Within LDA, tetragonal NbW$_2$Mo$_4$ (space group #107) is found to have a density of electronic states g(E) within roughly 0.2 eV on either side of the Fermi level of 0.480 states/eV per atom.
Within r²SCAN, WGaCl6 (space group F-43m) is found to have a density of electronic states g(E) within roughly 0.2 eV on either side of the Fermi level of 1.004 states/eV per atom.
Within PBEsol, tetragonal HfZr$_2$Cu (space group #123) is found to have a density of electronic states g(E) within roughly 0.2 eV on either side of the Fermi level of 0.794 states/eV per atom, a G$_H$ of 48.60 GPa, an E$_{VRH}$ of 127.9 GPa, a stiffness matrix element C11 of 187.0 GPa, a stiffness matrix element C12 of 65.04 GPa and a stiffness matrix element C13 of 96.22 GPa.
orthorhombic TaNiB (space group #63) (P = 8 GPa) was studied in r2SCAN+rVV10, where its density of electronic states g(E) within roughly 0.2 eV on either side of the Fermi level equals 0.314 states/eV per atom.
Within r²SCAN, MoCr3Al2C2 (space group P3m1) is found to have a density of electronic states g(E) within roughly 0.2 eV on either side of the Fermi level of 0.673 states/eV per atom, a G$_H$ of 143.6 GPa, an E$_{VRH}$ of 349.1 GPa, a stiffness matrix element C11 of 392.3 GPa, a stiffness matrix element C12 of 96.71 GPa and a stiffness matrix element C13 of 122.0 GPa.
tetragonal FeRh$_2$Al$_3$ (space group #123) was studied in vdW-DF-cx, where its density of electronic states g(E) within roughly 0.2 eV on either side of the Fermi level equals 0.548 states/eV per atom.
orthorhombic Pb$_5$Ge$_2$Sn$_3$ (space group #44) (under biaxial strain of -1% in the (010) plane) was studied in MS1, where its density of electronic states g(E) within roughly 0.2 eV on either side of the Fermi level equals 0.198 states/eV per atom.
tetragonal Co$_7$Ir (space group #123) was studied in PBEsol, where its density of electronic states g(E) within roughly 0.2 eV on either side of the Fermi level equals 1.243 states/eV per atom, its near-E$_F$ spin polarization equals -63.91 % and its largest local magnetic moment (spin contribution) equals 1.827 Bohr magnetons.
Within r²SCAN, φ-AgIn$_2$ (space group #140) (-1.5% uniaxial strain parallel to [001]) is found to have a density of electronic states g(E) within roughly 0.2 eV on either side of the Fermi level of 0.386 states/eV per atom.
Within optPBE-vdW, ε-Cu3Sn (space group Pmmn) (+3% shear strain between [010] and [100]) is found to have a density of electronic states g(E) within roughly 0.2 eV on either side of the Fermi level of 0.277 states/eV per atom, a strain energy per atom of 2.221 meV atom⁻¹ and a shear stress of 1.567 GPa.
Within r²SCAN, rhombohedral Ta$_3$Mo$_5$ (space group #155) is found to have a density of electronic states g(E) within roughly 0.2 eV on either side of the Fermi level of 0.780 states/eV per atom.
Within WC+SOC, tetragonal MgMoIr$_2$ (space group #123) is found to have a density of electronic states g(E) within roughly 0.2 eV on either side of the Fermi level of 0.608 states/eV per atom and a mean magnitude of the group velocity on the Fermi surface of 5.434 10⁵ m/s.
Within HSE06, tetragonal La$_2$Ni$_3$MnGe$_4$ (space group #115) is found to have a density of electronic states g(E) within roughly 0.2 eV on either side of the Fermi level of 0.394 states/eV per atom and a largest local magnetic moment (spin contribution) of 4.233 Bohr magnetons.
Within AM05, NaCl-type InTe is found to have a density of electronic states g(E) within roughly 0.2 eV on either side of the Fermi level of 0.474 states/eV per atom and a mean magnitude of the group velocity on the Fermi surface of 9.789 10⁵ m/s.
ZrCo$_2$Ga Heusler alloy (under biaxial strain of +1% in the (001) plane) was studied in r²SCAN, where its density of electronic states g(E) within roughly 0.2 eV on either side of the Fermi level equals 0.371 states/eV per atom, its mean magnitude of the group velocity on the Fermi surface equals 3.886 10⁵ m/s, its near-E$_F$ spin polarization equals 72.53 %, its largest local magnetic moment (spin contribution) equals 0.820 Bohr magnetons, its strain energy per atom equals 1.199 meV atom⁻¹ and its average in-plane stress (σ$_{xx}$ + σ$_{yy}$)/2 (tensile > 0) equals 2.371 GPa.
Within r²SCAN, V2Ir5Mn (space group Amm2) (on the lattice of Ta2Ir5Mn) (remark: doubtful) is found to have a density of electronic states g(E) within roughly 0.2 eV on either side of the Fermi level of 0.673 states/eV per atom, a near-E$_F$ spin polarization of -15.97 % and a largest local magnetic moment (spin contribution) of 3.639 Bohr magnetons.
Hf3SSe3Te2 (space group Cm) (-2.25% uniaxial strain along [010], other dimensions held) was studied in rev-vdW-DF2, where its density of electronic states g(E) within roughly 0.2 eV on either side of the Fermi level equals 0.167 states/eV per atom, its strain energy per atom equals 3.993 meV atom⁻¹ and its stress along the uniaxial loading direction (positive for tension) equals -2.069 GPa.
Within r2SCAN+SOC, Ti4InSnC2 (space group P-6m2) is found to have a density of electronic states g(E) within roughly 0.2 eV on either side of the Fermi level of 0.359 states/eV per atom.
Within r²SCAN, monoclinic La$_2$Pd$_2$Au$_3$ (space group #12) is found to have a density of electronic states g(E) within roughly 0.2 eV on either side of the Fermi level of 0.414 states/eV per atom.
Within BEEF-vdW, monoclinic TiMo$_4$Al (space group #12) is found to have a density of electronic states g(E) within roughly 0.2 eV on either side of the Fermi level of 0.828 states/eV per atom.
V2CO (space group P63/mmc) (+1.2% shear strain between [0001] and [1-100]) was studied in r2SCAN+D3(BJ), where its density of electronic states g(E) within roughly 0.2 eV on either side of the Fermi level equals 0.547 states/eV per atom, its strain energy per atom equals 0.447 meV atom⁻¹ and its shear stress equals 1.322 GPa.
tetragonal MnPd (space group #123) (under biaxial strain of +1% in the (001) plane) was studied in PBEsol (remark: not the ground state), where its density of electronic states g(E) within roughly 0.2 eV on either side of the Fermi level equals 0.484 states/eV per atom, its mean magnitude of the group velocity on the Fermi surface equals 5.564 10⁵ m/s, its near-E$_F$ spin polarization equals -42.78 %, its largest local magnetic moment (spin contribution) equals 3.951 Bohr magnetons, its strain energy per atom equals 0.661 meV atom⁻¹ and its average in-plane stress (σ$_{xx}$ + σ$_{yy}$)/2 (tensile > 0) equals 0.533 GPa. As measured, unstrained MnPd (CuAuI type, P4/mmm) has an ordered moment of 4.4 μB (for Mn, 298 K, neutron diffraction).
rhombohedral WRu$_4$NiAl$_2$ (space group #166) was studied in HSE06, where its density of electronic states g(E) within roughly 0.2 eV on either side of the Fermi level equals 0.455 states/eV per atom.
Within PBEsol, rhombohedral Co$_3$PtCu (space group #160) (P = 5 GPa) is found to have a density of electronic states g(E) within roughly 0.2 eV on either side of the Fermi level of 0.924 states/eV per atom, a near-E$_F$ spin polarization of -65.56 % and a largest local magnetic moment (spin contribution) of 1.720 Bohr magnetons.
orthorhombic TaWMo$_4$RuIr (space group #25) was studied in LDA, where its density of electronic states g(E) within roughly 0.2 eV on either side of the Fermi level equals 1.106 states/eV per atom.
orthorhombic Sr$_2$AuIn (space group #38) was studied in HSE06, where its density of electronic states g(E) within roughly 0.2 eV on either side of the Fermi level equals 0.682 states/eV per atom, its mean magnitude of the group velocity on the Fermi surface equals 4.561 10⁵ m/s, its G$_H$ equals 12.69 GPa, its E$_{VRH}$ equals 33.30 GPa, its Poisson's ratio (Voigt–Reuss–Hill average) equals 0.312 and its longitudinal acoustic velocity (polycrystalline average) equals 2.768 km s⁻¹.
tetragonal ScZrBi (space group #129) was studied in optB86b-vdW+U+SOC, where its density of electronic states g(E) within roughly 0.2 eV on either side of the Fermi level equals 0.919 states/eV per atom.
hexagonal YIrAl (space group #189) was studied in LDA, where its density of electronic states g(E) within roughly 0.2 eV on either side of the Fermi level equals 0.658 states/eV per atom.
Within PBEsol, cubic NbMoRuCo (space group #216) (+1.2% uniaxial strain parallel to [111]) (remark: doubtful) is found to have a density of electronic states g(E) within roughly 0.2 eV on either side of the Fermi level of 1.543 states/eV per atom, an orbital moment of the most magnetic element of 0.039 Bohr magnetons and a stress along the uniaxial loading direction (positive for tension) of 1.123 GPa.
orthorhombic TaMoRuRh$_5$ (space group #25) (same cell size and shape as TaMoRuCo$_5$) was studied in LDA, where its density of electronic states g(E) within roughly 0.2 eV on either side of the Fermi level equals 0.465 states/eV per atom.
tetragonal Ti$_7$Mo (space group #123) was studied in AM05, where its density of electronic states g(E) within roughly 0.2 eV on either side of the Fermi level equals 2.018 states/eV per atom.
Within PBEsol, Zr4AuCu (space group I422) is found to have a density of electronic states g(E) within roughly 0.2 eV on either side of the Fermi level of 1.308 states/eV per atom.